Calculated properties

[HSE06 ΔSCF on r²SCAN geometries] low-density non-crystalline InGaZnO4 (mass density 5.24 g/cm³), Ga atom (neighbours O at 1.82, 1.85 and 1.93 Å; H at 1.55 Å; nearest metal In at 3.00 Å; 1.55 Å from the defect) at an O vacancy holding two H (charge 0; as two H on metals; the missing O was bonded to 2 Ga and 1 Zn; nearest metals Ga at 1.9 Å, Zn at 2.1 Å, Ga at 2.2 Å, In at 3.4 Å and Ga at 3.7 Å) (remark: not checked against measurements; a learned potential made the glass): E_B(Ga 2p) − ⟨E_B(Ga 2p, defect-free film)⟩ = 0.24 eV
[ωB97M-V//ωB97X-D3(BJ)] gaseous Co(acac), name: (acetylacetonato)cobalt: Co 4s character of the added electron's orbital in the geometry-optimised anion = 69 %, proportion of the added electron's orbital lying outside the occupied shells of the free atoms at the optimized anion geometry = 22 %, r_rms (added-electron orbital, anion at its optimized geometry) = 2.3 Å
[r²SCAN+rVV10 with HSE06 band edges] h-boron nitride (space group P63/mmc), Mn_i center, growth conditions chosen to minimise the dopant's formation energy, Mn chemical potential -0.1 eV referenced to the element (remark: a lower state may be missing; not checked against measurements): formation energy (charge +1, Fermi level at VBM) = 0.72 eV, formation energy (charge 0, Fermi level at VBM) = 4.02 eV, formation energy (charge -1, Fermi level at VBM) = 9.16 eV, defect formation enthalpy with the Fermi energy at midgap = 3.47 eV
[rev-vdW-DF2//r²SCAN+rVV10] 1,3-dimethylimidazol-2-ylidene adsorbed on amorphous SiO2 with 2.1 OSiMe3 and 2.1 OH per nm², coverage 0.69 per nm², intact (remark: not checked against measurements; distant slab atoms move, so it may depend on the cell's size; one small patch, and a learned potential made the glass; the surface is metastable, as it has a lower form; at best metastable, as a reacted form is lower in r2SCAN+rVV10; a bond of the surface opens): E_slab+ads − E_slab − E_ads,free = -0.74 eV
[r²SCAN] amorphous indium gallium zinc oxide with an atomic ratio of In:Ga:Zn = 10:1:1, O atom (bonded to 2 In and 2 Zn; 2.75 Å from the defect) at interstitial H (charge -1; as H on metal; nearest metals In at 1.9 Å, In at 1.9 Å, In at 2.4 Å, Zn at 2.7 Å and In at 3.0 Å) (remark: not checked against measurements; a learned potential made the glass; usually not the lowest form at this charge; without the cell's charged background, about 0.2 eV higher per unit of positive charge; with the core hole its sign may differ): initial-state O 1s core-level shift (CLS) from the mean O binding energy in the defect-free film = -0.23 eV, initial-state chemical shift of the O 1s XPS binding energy from the same atom's defect-free value = 0.01 eV
[rev-vdW-DF2] 1L-GaS on polar 1L α-In2Se3, (2×2)/(√3×√3)R30° supercell, polar layer strained to match, polarization pointing away from GaS on its octahedral side (remark: not checked against measurements): VBM energy with the top-side vacuum level set to zero = -6.268 eV, conduction band edge E_c relative to the vacuum level on the upper side = -5.725 eV
[rev-vdW-DF2] H-saturated Si(100)-2×1 (two H per dimer, one on each Si), band of the bend of CH bonded to two C and Hf (mixed with the C-C stretch of CH bonded to two C and Hf; the 4th highest in wavenumber of 6 such; 2 modes per cell) at the reacting site after the step Si-H* + HfCp(NMe2)3 → Si-Hf(C5H5)(NMe2)2* + HNMe2, supercell cross-section 1.2 nm² (remark: the product may have lower forms): intensity-weighted ⟨ν̃_harm⟩ = 1006 cm-1
[PBE0-D3(BJ)//ωB97X-D3(BJ)] vapor-phase oxidative addition (OA) step CuCl + HI → CuHClI (remark: the same calculation in ωB97M-V missed its lab check on transition metals' reaction enthalpies; a species has a lower, rearranged form; a species is a high-lying triplet, not what would really form): 298 K reaction enthalpy = 89.8 kJ/mol
[r²SCAN] wurtzite AlN alloyed with Lu at 16.7% of the cation sites, uniform switching path through layered-hexagonal, (0001) film, ε_biax = +1%, one quasirandom Al40Lu8N48 cell (remark: the same calculation in r2SCAN+rVV10 missed its lab check; real films switch at far lower fields): intrinsic E_c from the steepest slope of the path (forward) = 28.7 MV/cm, intrinsic coercive field from max. dE/dP along the path, backward switching = 28.7 MV/cm
[PBEsol on HSE06 geometries] 4H-silicon carbide (space group P63mc), nearest-neighbor N_i–P_Si pair, 4H polytype, charge +1, spin 1/2, on the quasi-cubic site of Si, about C1 symmetry, nucleus: N with 1 C at 1.36 Å and 2 Si at 1.70 to 1.72 Å, part of the defect, 1.36 Å from the atom with the most spin: isotropic part of the nitrogen-14 hyperfine tensor = -2.34 MHz, ¹⁴N anisotropic hyperfine constant b (A∥ = a + 2b) = 4.85 MHz, e²Qq/h (¹⁴N) = -3.24 MHz, Voronoi atomic spin population ρ = 0.082 electrons
[RPBE//r²SCAN+rVV10] clean α-Al2O3(0001) surface, reaction Hf(NEtMe)4 → Hf(NEtMe)3* + NEtMe* (dissociative adsorption), periodic surface cell, 1.37 nm² (remark: not checked against measurements): reactant adsorption energy (negative if bound) = -2.35 eV, reaction energy relative to the separated reactants = -2.15 eV, reaction energy relative to the separated reactants, product at the best site found = -2.95 eV
[HSE06-D3(BJ)//r²SCAN+rVV10] amorphous Si2N2O (1.7 NH2/nm², 3.4 OH/nm², 3.4 NH/nm²), reaction N-H* + PH2(tBu) → N-PH2* + isobutane (PH2(tBu) = (tert-butyl)phosphine), simulation cell cross-section 1.18 nm² (remark: not checked against measurements; its edge-sharing tetrahedra may be unusually reactive; one patch of a glass that a learned potential made; the slab has a lower form): E(adsorbed products) − E(separated reactants) = -0.49 eV, reaction energy to the fully separated products, referenced to the separated reactants = -0.21 eV, net reaction energy with reactants and products at infinite separation and the surface annealed = -0.35 eV, ΔE_des (gaseous product) = 0.28 eV
[harmonic transition-state theory on RPBE//rev-vdW-DF2] C–H bond scission in C5H6* to give C5H5* and H* on Ru(0001): log₁₀ of the forward rate constant k_f (s⁻¹) at 200 °C = 10.8, log₁₀ of the forward rate constant k_f (s⁻¹) at 300 °C = 11.3, log₁₀ of the forward rate constant k_f (s⁻¹) at 400 °C = 11.6, base-10 logarithm of the per-site reverse rate constant in s⁻¹ at 300 °C and unit coverages = 4.7, log10 of the reactive sticking probability at 300 °C = 0.0
[PBEsol] coherently strained Ti on Ta(100) (remark: the same calculation in r2SCAN+rVV10 missed its lab check on wetting): layer 1 addition energy per atom, relative to the equilibrium bulk metal (negative: wets) = -0.61 eV, energy cost per atom of growing monolayer 2 from strain-free bulk metal = 0.21 eV, energy cost per atom of growing monolayer 3 from strain-free bulk metal = 0.10 eV, Δγ for the first monolayer, bulk-metal reference = -0.91 J/m^2, binding energy per atom of the first monolayer relative to free atoms (positive = bound) = 6.44 eV, energy per film atom to move the first monolayer from on top of the substrate to just below its top layer = 0.80 eV
[r²SCAN] nickel monoaluminide (space group Pm-3m), Ti_Ni center (remark: not checked against measurements; it's magnetic in only some functionals): formation energy relative to the most stable Ti site in the extreme Ni-rich limit, where a native defect has zero formation energy = 2.65 eV, formation energy relative to the most stable Ti site in the extreme Al-rich limit, where a native defect has zero formation energy = 0.59 eV, E_f − E_f,min for Ti sites at mid-range chemical potentials = 1.62 eV
[RPBE on rescaled r²SCAN geometries] molybdenum (space group Im-3m), unsupported 1.73-nm-thick nanosheet with (100) faces, made, 11 monolayers, 300 K, transport along [011] (remark: not checked against measurements): G_ball/W = 19.7 G₀/nm, Sharvin conductance per unit cross section G_Sh/A = 0.874 ×10¹⁵ S/m², ballistic conductance per unit area relative to bulk = 0.749, electrical conductivity normalized to the bulk value for the same constant relaxation time = 0.416
[ωB97X-D3(BJ)] gaseous AsOCl3⁺, doublet, cation of: trichlorooxoarsenic: zero point energy (ZPE) = 0.197 eV, lowest vibrational frequency in the harmonic approximation = 109 cm-1, highest harmonic frequency = 769 cm-1
[HSE06] substitutional N on the O site in amorphous In-Zn-O (In:Zn = 2:1), at the oxygen position bound to indium at 2.09, 2.22 and 2.25 Å and to zinc at 2.47 Å before defect formation (remark: a learned potential made the glass; not checked against measurements, and a related check on crystals missed; a single hole may be bound too weakly; one site in one model): trap depth E_c − E_t (+/0) = -1.07 eV, trap level E_t − E_v (+/0) = 2.94 eV
[rev-vdW-DF2//r²SCAN+rVV10] clean GaN(0001) with a 2×2 Ga-adatom reconstruction, neutral B atom on Ga's site, periodic surface cell, 1.05 nm² (remark: r2SCAN+rVV10 missed its lab check): segregation energy from the fifth atomic layer to an adatom's place (negative if favourable) = 1.48 eV, segregation energy from the fifth atomic layer to the top atomic layer (a site that bears an adatom) (negative if favourable) = -0.59 eV, segregation energy from the fifth atomic layer to the top atomic layer (a threefold site) (negative if favourable) = -0.83 eV, relative energy of the impurity in the third vs. the fifth atomic layer (negative if the third is more stable) = -0.14 eV
[transition-state theory on rev-vdW-DF2//r²SCAN+rVV10 (no better than guessing on published processes)] adsorbate-free Si(100) with dimers buckled in a p(2×2) pattern relative to a-Al2O3 (OH coverage 7.2 nm⁻²), initial uptake of methylsilane with no inhibitor, gas-phase precursor at a pressure of 10 Pa (remark: this method missed its lab check on sticking probabilities; first steps on ideal surfaces, not a film's selectivity; one patch of a glass that a learned potential made; the slab has a lower form; this approach missed its lab check on selectivity; uptake on Al2O3 may be too high; uptake on bare Si may be too low): log10 uptake rate ratio (bare Si to Al2O3) at 400 °C = 5.3, log10 uptake rate ratio (bare Si to Al2O3) at 500 °C = 4.4
[PBEsol on HSE06 geometries] beta-silicon nitride (space group P63/m), nearest-neighbor O_i–P_Si pair, charge 0, spin 1/2, about Cs symmetry, nucleus: N with 3 Si at 1.74 to 1.75 Å, 2.8 Å from the atom with the most spin, mean of 2 alike: isotropic part of the nitrogen-14 hyperfine tensor = 4.66 MHz, ¹⁴N anisotropic hyperfine constant b (A∥ = a + 2b) = 4.74 MHz, e²Qq/h (¹⁴N) = -1.53 MHz, Voronoi atomic spin population ρ = 0.088 electrons
[RPBE//r²SCAN+rVV10] germanium (100) surface in the 2×1 reconstruction with one fluorine atom at each end of every dimer, etch step (*Ge)2(*GeF)GeF + HF(g) → (*Ge)2GeF2 + *GeHF (HF breaking the Ge-Ge dimer bond), supercell cross-section 1.28 nm² (remark: r2SCAN+rVV10 missed its lab check on barriers): activation energy from the adsorbed state = 1.09 eV, TS energy relative to isolated reactants = 1.07 eV, reverse barrier = 1.27 eV
[RPBE on rescaled PBEsol geometries] cobalt (space group Fm-3m), unsupported 1.2-nm-thick nanosheet with (111) faces, made, 6 monolayers, 300 K, transport along [1-21] (remark: not checked against measurements): Sharvin conductance per unit width with E_F shifted by -0.2 eV = 19.2 G₀/nm, Sharvin conductance per unit width with E_F shifted by -0.1 eV = 17.5 G₀/nm, Sharvin conductance per unit width with E_F shifted by +0.1 eV = 19.2 G₀/nm, Sharvin conductance per unit width with E_F shifted by +0.2 eV = 20.5 G₀/nm
[r²SCAN+rVV10//rev-vdW-DF2] adsorbed CH3O on the (211) surface of rhodium, cell cross-section 1.07 nm^2 (remark: the surface itself rearranges; lies above a mixture of thinner and denser layers in rev-vdW-DF2; the slab's lower magnetic state isn't used): adlayer formation energy per adsorbate at 11.2 nm⁻², from CH4(g), H2O(g) and H2(g) = 1.34 eV